Calculated properties

r2SCAN predicts that orthorhombic CaMnTiN₃ (calcium manganese titanium nitride) (#59) has a calculated band-gap energy of 0.00 eV.